Q: What does r2SCAN+SOC give for the (100) surface of Ta7Nb (space group I4/mmm) (4.6 Å film)?
A: The electron work function is 4.6 eV.

Task: estimate the r2SCAN+SOC result for the (010) surface plane of TiZrHf2N2 (space group Amm2, No. 38) (film 3.7 angstroms in thickness).
Answer: electron work function 3.8 eV

Q: What does r2SCAN give for the (100) surface of LaZrSi (space group P4/nmm) (8.5 Å film)?
A: The electron work function is 2.9 eV.

Q: What does r2SCAN+SOC give for the (110) surface plane of LaMg5Sr4 (space group P4/mmm, No. 123) (film 11.5 angstroms in thickness)?
A: The electron work function is 2.8 eV.

Task: estimate the PBEsol result for a (110)-oriented film of TiWO4 (t_film ≈ 7 Å, surface ∥ parent {100}_tet).
Answer: electron work function 4.8 eV

Q: What does HSE06 give for the (110) surface plane of Al4Ni5Zr (space group P4/mmm, No. 123) (film 8.2 angstroms in thickness)?
A: The electron work function is 4.4 eV.

Q: What does PBEsol give for the (110) surface plane of AlCu2Mn Heusler alloy (film 6.2 angstroms in thickness)?
A: The electron work function is 4.6 eV.

Task: estimate the HSE12s result for the (100) surface plane of Al5Ni2TaTi2 (space group P4/mbm, No. 127) (film 4.3 angstroms in thickness).
Answer: electron work function 4.0 eV

Task: estimate the LDA result for the (110) surface plane of InZnMg3 (space group C2/m, No. 12) (film 8.1 angstroms in thickness).
Answer: electron work function 3.7 eV

Q: What does HSE03 give for the (010) surface plane of TiTa3C3Si (space group Cm, No. 8) (film 7.6 angstroms in thickness)?
A: The electron work function is 3.7 eV.

Task: estimate the r2SCAN result for the (11-20) surface plane of AgRh2Sr6 (space group P-31m, No. 162) (film 7.4 angstroms in thickness).
Answer: electron work function 2.5 eV

Task: estimate the r2SCAN+SOC result for the (001) surface of Pt4Sn (space group Imma) (14.7 Å film).
Answer: electron work function 5.1 eV

Task: estimate the SCAN+rVV10 result for the (010) surface plane of La3NTeSe (space group P2_1/m, No. 11) (film 6.3 angstroms in thickness).
Answer: electron work function 2.8 eV

Task: estimate the PBEsol result for the (111) surface plane of UCs2Br6 (space group Fm-3m, No. 225) (film 19.1 angstroms in thickness) (remark: doubtful: the run may have ended in a false, metastable or unconverged electronic or spin state).
Answer: electron work function 4.1 eV

Q: What does HSE06+D3(BJ) give for an isolated sheet of Sn2TaZrSe8 (space group P2/m, No. 10) (2-layer-thick film) (remark: doubtful: the cells may differ in a second way, such as a distortion that only some of them made, so their differences needn't come from the stated change)?
A: The electron work function is 5.5 eV.

Task: estimate the r2SCAN+SOC result for the (010) surface plane of Ti2Te3 (space group C2/m, No. 12) (film 5.6 angstroms in thickness).
Answer: electron work function 4.4 eV